compound & functional & reactant Re-Cl distance to the leaving group [angstrom] & total Wiberg-Mayer bond index to the leaving ligand & reciprocal of the compliance constant of the bond that breaks [N/m] & Q$_{Bader}$(L), L = leaving ligand, reactant geometry [e] & vertical electronic dissociation energy (unrelaxed fragments) [kJ mol⁻¹] \\
\hline
the gas-phase reaction ReCl5 → ReCl4 + Cl & PBE0-D3(BJ) & 2.298 & 0.79 & 221 & -0.47 & 373 \\
gas-phase reaction ReCl(CO)5 → Re(CO)5 + Cl & PBE0-D3(BJ) & 2.458 & 0.41 & 176 & -0.62 & 358 \\